orthorhombic Sr2Pd3P3 [Immm], relaxed using the r2SCAN functional, a the shortest axis and c the longest by hybrid DFT (HSE06) => mean Fermi velocity vF 6.79 ×10⁵ m/s
silicon-I, Fe_i–Al_Si, charge 0, spin 3/2, about Cs symmetry, nucleus: Si with 4 Si at 2.32 to 2.35 Å, 4.82 Å from the atom with the most spin by hybrid DFT (HSE06) (remark: the isotropic part lacks core polarization) => isotropic part of the ²⁹Si hyperfine tensor -8.17 MHz, ²⁹Si anisotropic HFCC A_aniso (A∥ = A_iso + 2A_aniso) -1.19 MHz
vertical stack of 4 WSe2 monolayers in the order AbA/CaC/AcA/CbC, stacking written from the bottom layer up, anion sites capitalized by rev-vdW-DF2 with spin-orbit coupling (remark: not checked against measurements) => CBM weight on layer 1 from the bottom 12 %, CBM weight on layer 2 from the bottom 38 %, CBM weight on layer 3 from the bottom 38 %, CBM weight on layer 4 from the bottom 12 %
hexagonal Zr5Pb3Sn [P6_3/mcm], r2SCAN lattice parameters and atomic positions by r2SCAN with spin–orbit coupling + Boltzmann transport with a constant mean free path (remark: the same calculation in r2SCAN missed its lab check; so anisotropic that a polycrystal's value can lie far from the mean) => ordinary low-field Hall coefficient RH for B ∥ a at 295 K (negative for electrons) 0.262 ×10⁻¹⁰ m³/C, low-field ordinary RH (295 K, H ∥ c) 7.71 ×10⁻¹⁰ m³/C, low-field ordinary Hall constant at 295 K, averaged over field directions (positive if hole-like) 2.75 ×10⁻¹⁰ m³/C
bilayer of α-In2Se3 (fourfold side up) on α-In2Se3 (fourfold side down) midway between AbBcA BaCcB and AbBcA CbAaC stacking, notation starts at the bottom, capitals mark anions, subject to a perpendicular field D/ε0, positive when directed upward, structure kept fixed by rev-vdW-DF2 (remark: not checked against measurements) => energy relative to AbBcA BaCcB stacking at -2 V/nm 23.26 meV per unit cell, energy relative to AbBcA BaCcB stacking at -1 V/nm 23.60 meV per unit cell, energy relative to AbBcA BaCcB stacking at -0.4 V/nm 23.78 meV per unit cell, energy relative to AbBcA BaCcB stacking at 0 V/nm 23.88 meV per unit cell, energy relative to AbBcA BaCcB stacking at 0.4 V/nm 23.98 meV per unit cell, energy relative to AbBcA BaCcB stacking at 1 V/nm 24.11 meV per unit cell
amorphous indium gallium zinc oxide with an atomic ratio of In:Ga:Zn = 4:2:3, O atom (bonded to 4 Zn; 2.91 Å from the defect) at interstitial H (charge -1; as a hydroxyl; nearest metals Ga at 2.3 Å, Zn at 2.5 Å, Zn at 2.5 Å, Zn at 2.5 Å and Ga at 2.6 Å) by HSE06 on r2SCAN geometries (remark: such values missed their lab check; a learned potential made the glass; it may ionize in a larger cell; metals trap two of the electrons, and in HSE06 such forms are almost never as stable as charge +1) => NQCC C_Q for ¹⁷O -2.35 MHz
beryllium–zirconium neutral-atom pair in isolation, state: lowest found, energy reference: free atoms by scalar-relativistic LDA (remark: not checked against measurements) => interatomic potential at 0.35 Å 990.3 eV, interatomic potential at 0.4 Å 704.7 eV, interatomic potential at 0.45 Å 510.8 eV, interatomic potential at 0.5 Å 378.0 eV, interatomic potential at 0.6 Å 219.5 eV, interatomic potential at 0.7 Å 134.7 eV
F on O's site in amorphous In-Ga oxide (In:Ga = 2:1), at an O site originally bonded to Ga at 1.85 Å, Ga at 1.87 Å, In at 2.30 Å, Fermi level at the conduction band minimum, against ½F2 and ½O2 by DFT (r2SCAN) (remark: a learned potential made the glass; not checked against measurements; one site in one model; may include the glass's own relaxation) => defect formation energy E^f[X^q] for q = +1 -1.29 eV